First-principles data

pristine CoSi2(111) terminated by a complete Si–Co–Si triple layer, surface Co atom (bonded to 7 Si, and to C of the adsorbate; 0.5 Å below the adsorbate-free surface's top heavy atom) beside intact adsorbed acetylacetone (enol), adsorption density 0.91 nm⁻² | r2SCAN+rVV10 | shortest bond length Co-Si 2.23 Å | longest bond length Co-Si 2.40 Å | bond length Co-C (to the adsorbate) 2.08 Å